We ran r²SCAN on Ba$_8$V$_7$O$_{22}$ (R-3m) and found that its largest atomic magnetic moment is 1.66 μB, its μ_0M_s is 0.02 T and its energy gain of the FM state over the most stable alternative spin configuration is -3 meV per magnetic atom.
We ran r²SCAN on the SrCuSn$_3$ (131) surface (Cmmm) (remark: on (131), N next to Sr, H to Sn and Sr) and found that its dissociation barrier of adsorbed NH$_3$ (r2SCAN) is 1.54 eV, its r2SCAN activation energy for NH$_3$ dissociation from the gas phase is 0.75 eV and its TS energy for NH$_3$ bond scission calculated with the r2SCAN meta-GGA is 0.75 eV.
When A15 V$_3$Sb is calculated with r²SCAN, the calculated band gap is 0.00 eV. As measured, it has a band gap of 0 eV (A15, a metal, no gap).
We ran r²SCAN on LuHg5 (Cmmm) and found that its theoretical density is 14.06 g/cc, its signed distance to the hull of all other phases (positive above) is 19 meV atom⁻¹, its cohesive energy per atom is 1.30 eV atom⁻¹ and its DOS at the Fermi level is 0.38 per eV per atom.